Simulation summary

We ran r2SCAN+rVV10//rev-vdW-DF2 on gaseous Zn2(S2CNEt2)4 in the saturated vapor over solid Zn2(S2CNEt2)4 (molecular crystal, space group P21/c, 2 formula units per primitive cell) (remark: the same calculation in rev-vdW-DF2 missed its lab check on differences between like compounds; melting and decomposition are ignored) and found that its mole fraction (at the temperature where the vapor pressure is 1 Torr) is 3e-06.
When the etch step Cl(g) → Cl (on its neighbour Si), with the surface's Si-Si parted (the first reaction of Cl• near the C-Si back bond of (*Si)2CCl2; once the site has reacted with 1 Cl2; C in place of the reacting Si atom) on Si(100)-(2×1), with one Cl on each dimer atom (1.18 nm² cell) is calculated with rev-vdW-DF2//r2SCAN+rVV10 (remark: r2SCAN+rVV10 missed its lab check on barriers; a lower path may exist; a structure isn't fully relaxed; another bond may react more easily; includes the strain of a crowded layer; its electronic state is in doubt; semilocal DFT tends to lower or remove radicals' barriers; the etchant has already bound at the start; the path was followed in a higher electronic state; the saddle may be that of another motion), the activation barrier (from the adsorbed state) is 0.10 eV and the overall barrier (largest rise from any state to a later one) is 0.10 eV.
We ran r²SCAN on an O atom (bonded to 4 In; 2.84 Å from the defect) at an O vacancy with one H 2.5 Å away (charge -1; as H on metal; the missing O was bonded to 1 In and 2 Zn; the metals nearest to the vacant site are Zn at 1.2 Å, In at 1.9 Å, Zn at 2.8 Å, Ga at 3.1 Å and Ga at 3.4 Å) in amorphous InGaZnO4 of low density (5.24 g/cm³) (remark: not checked against measurements; a learned potential made the glass; metals trap two of the electrons, and in HSE06 such forms are almost never as stable as charge +1; without the cell's charged background, about 0.2 eV higher per unit of positive charge; with the core hole its sign may differ) and found that its initial-state O 1s binding-energy shift (relative to its element's mean in the defect-free film) is -0.12 eV and its initial-state O 1s binding-energy shift (relative to the same atom without the defect) is -0.45 eV.
When crystalline InGaZnO₄ (R3m) containing 7.7×10²⁰ cm⁻³ of substitutional Pb on 6.25% of the Ga positions (crystal with Ga and Zn in separate layers, periodic array of neutral dopants, at the undoped r2SCAN lattice, site symmetry 3m) is calculated with r²SCAN (remark: not checked against measurements), the mean nearest-neighbor distance of Pb is 2.186 Å, the shortest nearest-neighbor distance of Pb is 2.173 Å, the longest nearest-neighbor distance of Pb is 2.223 Å, the displacement of Pb from the lattice site is 0.06 Å, the magnetic moment per dopant is 0.93 μB and the mean nearest-neighbor distance of the replaced atom in the undoped host is 1.932 Å.
We ran r²SCAN on a complex of Al replacing Si and an interstitial H atom in tetragonal ZrSiO₄ (space group I4₁/amd) (charge 0, C1 symmetry, atom: the defect's H, with 1 O and 1 Zr as neighbours) and found that its on-site force constant (stiffest axis, with all other atoms held) is 39.9 eV/Å², its on-site force constant (middle axis, with all other atoms held) is 4.68 eV/Å², its on-site force constant (softest axis, with all other atoms held) is 2.00 eV/Å² and its harmonic zero-point energy with H less that with D is 91 meV.
When an ordered monolayer of the carboxylic acid C7H6O2 (R-COOH → RCOO* + H*, R = phenyl, H* on a surface anion) on clean MgO(100) (4.55 molecules per nm², 2 per cell) is calculated with BEEF-vdW on rev-vdW-DF2 geometries (remark: this kind of calculation missed its lab check; such changes were mostly too negative), the change in work function on coating (the step in the vacuum level, with no band bending) is 0.50 eV.
When the reaction Co(acac)3* → Co(CH3C(O)CHC(CH2)O)(acac)2* + H* on Si-terminated CoSi2(111) precovered with 4.0 CH3 per nm² (1.49 nm² cell, acac: acetylacetonate) is calculated with r2SCAN+rVV10//rev-vdW-DF2 (remark: the same calculation in rev-vdW-DF2 missed its lab check on clean surfaces' barriers; it binds differently on the clean surface), the energy of the transition state less that on the clean surface, both relative to the gas is 0.60 eV.
We ran HSE06 on r2SCAN geometries on an O atom (bonded to 1 In and 3 Zn; 3.71 Å from the defect) at an O vacancy holding one H (charge -1; as H on metal; the missing O was bonded to 1 In, 1 Ga and 1 Zn; nearest metals Ga at 1.8 Å, Zn at 2.5 Å, In at 2.6 Å, Zn at 3.0 Å and In at 3.5 Å) in amorphous In-Ga-Zn oxide (In:Ga:Zn = 4:2:3) (remark: such values missed their lab check; a learned potential made the glass; it may ionize in a larger cell; metals trap two of the electrons, and in HSE06 such forms are almost never as stable as charge +1) and found that its quadrupole coupling C_Q of ¹⁷O is -1.83 MHz.
We ran r2SCAN+rVV10 on monoclinic HfO₂ of space group P21/c doped with La (12.5% of cation sites) and Si (6.25% of cation sites), compensated by vacancies on 3.12% of O sites (stress-free, one quasi-random Hf26La4Si2O62 cell) (remark: a more distorted form of the stress-free monoclinic phase is lower) and found that its density is 9.127 g/cm³ and its effective polar phonon frequency is 324 cm-1.
When the •Si≡Si3 defect near the HfSiO₄/Si(001) interface (0.5 Å into the Si from interface 2, the lower (001) face of Si against HfSiO4, total charge 0, reaction: Si-Cl + H2O → Si-OH + HCl) is calculated with r2SCAN+rVV10 (remark: one path at one site in one model; not checked against measurements), the energy of the initial state relative to the neutral passivated site alone and H2O in the gas is -0.94 eV and the energy of the final state relative to the neutral passivated site alone and H2O in the gas is 0.45 eV.
We ran HSE06 on a complex of Zr replacing Y and an Y monovacancy in cubic Y₂O₃ (space group Ia3̄) (charge -1, spin 1/2, on the Y site with 6 O at a mean 2.28 Å and the Y site with 6 O at a mean 2.28 Å, about C1 symmetry, nucleus: Y with 6 O at 2.23 to 2.32 Å, 2.3 Å from the atom with the most spin) (remark: this charge is never the stable one; the isotropic part lacks core polarization) and found that its principal ⁸⁹Y hyperfine value (smallest in size) is 5.69 MHz, its principal ⁸⁹Y hyperfine value (middle in size) is 6.80 MHz and its principal ⁸⁹Y hyperfine value (largest in size) is 7.11 MHz.
When Mn on Si's site in ZrSi2 (space group Cmcm) (the lowest of the inequivalent sites) is calculated with RPBE on r2SCAN geometries (remark: not checked against measurements), the solution energy (against bulk Mn and bulk Si) is 0.83 eV.
We ran rev-vdW-DF2//r2SCAN+rVV10 on the reaction SiH2Cl* → SiH2* + Cl* (further dissociation; following SiH2Cl2 → SiH2Cl* + Cl*; the grafted Si is bonded to one Pt of the surface) on bare Pt(111) (1.07 nm² cell) (remark: not checked against measurements; its electronic state is in doubt) and found that its activation barrier is 0.42 eV and its reverse barrier is 0.29 eV.
When an O atom (neighbours Ga at 1.89 Å (which has 4 O), In at 2.16 Å (4 O), In at 2.30 Å (5 O), In at 2.39 Å (5 O); 2.77 Å from the defect) at interstitial H (charge -1; as H on metal; nearest metals Zn at 1.6 Å, In at 2.0 Å, In at 3.3 Å, In at 3.3 Å and Zn at 3.4 Å) in a-InGaZnO (In:Ga:Zn = 5:1:6) is calculated with HSE06 on r2SCAN geometries (remark: such values missed their lab check; a learned potential made the glass; usually not the lowest form at this charge), the quadrupole coupling C_Q of ¹⁷O is -3.84 MHz and the field-gradient asymmetry η is 0.78.
We ran r²SCAN on interstitial H at the interface between SiO₂ and Si₀.₇₅Ge₀.₂₅(110) strained to the Si lattice (9.5 Å into the Si0.75Ge0.25 from interface 2, bonded to 2 Si at charge +1, bonded to 1 Si at charge -1, Fermi level at the VBM of Si0.75Ge0.25, against H2 molecules) (remark: one site in one model; not checked against measurements) and found that its formation energy (charge +1) is 1.27 eV, its formation energy (charge 0) is 1.72 eV and its formation energy (charge -1) is 1.83 eV.
We ran HSE06 on an As dangling bond (backed by one Al, one Ga and one In) near the interface of Al₂O₃ on As-terminated In₀.₅Ga₀.₅As(001) (1.0 Å into the In0.5Ga0.5As from interface 2, the lower As-terminated (001) face of In0.5Ga0.5As against Al2O3, total charge 0, reaction: As-H → bare As + H on a nearby anion) (remark: one path at one site in one model; may include a change elsewhere in the stack; not checked against measurements) and found that its reaction energy (final less initial state) is 0.36 eV.
We ran r²SCAN on As on Si's site next to Ga on Si's site in α-quartz SiO2 (space group P3221) (in its lowest form at each charge) (remark: not checked against measurements) and found that its relaxation volume (charge 0) is 5.6 Å³, its slope of the formation energy with tensile biaxial strain in the (001) plane (charge 0) is -17 meV/%, its slope of the formation energy with tensile strain under uniaxial stress along [100] (charge 0, minimum over orientations) is -22 meV/% and its slope of the formation energy with tensile strain under uniaxial stress along [100] (charge 0, maximum over orientations) is 14 meV/%.
When interstitial N in bixbyite In2O3 (space group Ia-3) (net spin 0 μB at charge +3 and 1 μB at charge +2) is calculated with DD-r2SCAN (remark: such values missed their lab check), the vertical emission energy if radiative (electron capture at charge +3) is 0.67 eV.
When the aqueous cleavage of the Zr-N bond of ZrF3-NH2 (a cluster model of the oxidised surface of a nitride of Zr) by HF2⁻ (3 further explicit waters, etchant at 1 mol/L, a path on which the metal first binds the new group) is calculated with ωB97M-V/C-PCM//B3LYP-D4 (remark: this method missed its lab check; the change with temperature is unreliable; the metal has fewer neighbors than in many solids, so may react far more easily than its film; the metal may hold too few waters; ωB97M-V's barriers on metals are below measured ones), the log10 of the Eyring rate per bond in s⁻¹ (80 °C, 1 mol/L of etchant) is 7.2.
When an orthorhombic (Pca2_1) Hf₀.₅Zr₀.₅O₂(001) ferroelectric capacitor with Ti-terminated TiN(111) electrodes at zero bias (8 cation planes thick, ordered alloy, rock-salt TiN strained to fit the film, abrupt single-domain model, polarization counted from cubic fluorite, with W in place of the metal of the electrode's first plane at its top interface, at the top electrode) is calculated with spin-polarized r2SCAN+rVV10 on geometries relaxed without spin (remark: the same calculation in r2SCAN+rVV10 missed its lab check; includes any change in the interface's bonding), the change in the electron barrier on polarization switching (pointing away from the electrode minus toward it) is -0.28 eV.
When the reaction MoI4(g) + NH3(g) → MoN(s) + 3/2 H2(g) + 2 I2(g) is calculated with rev-vdW-DF2 (remark: this method missed its lab check, putting depositions too far uphill), the electronic reaction energy is 0.68 eV, the reaction free energy with each gas at 1 bar (200 °C) is -0.24 eV, the reaction free energy with each gas at 1 bar (300 °C) is -0.36 eV and the reaction free energy with each gas at 1 bar (400 °C) is -0.48 eV.
When the Se recoil in WSe₂ (2H polytype, bonded to 3 W, 150-atom cell at 0 K, at r2SCAN+rVV10's lattice, kicked about 3° off the line of one of its bonds, away from that neighbour, 98° from pointing at a bonded neighbour, 133° from the c axis, on a line that passes 2.3 Å from the Se atom 3.0 Å ahead, one trajectory after a recoil of 10.9 eV) is calculated with RPBE on r2SCAN geometries (remark: not checked against measurements), the energy stored in the relaxed damage is 6.66 eV.
When polar Pca2₁ HfO₂ with cation-site fractions of 3.12% Ca and 6.25% Ta (stress-free, one quasi-random Hf29Ta2CaO64 cell, single domain, axis 1 the long one and 3 along the polarization as counted from fluorite) is calculated with r2SCAN+rVV10, the clamped-ion piezoelectric constant e33 is 0.62 C/m², the internal-strain part of the piezoelectric constant e33 is -1.99 C/m² and the clamped-ion elastic constant C33 is 452 GPa.
When Os diffusing by the vacancy mechanism in hexagonal TaSi₂ (space group P6₂22) (on Ta's site, paired with a vacancy of Ta) is calculated with optB86b-vdW on r2SCAN geometries (remark: not checked against measurements), the solute-vacancy binding energy (positive if they attract) is 0.38 eV.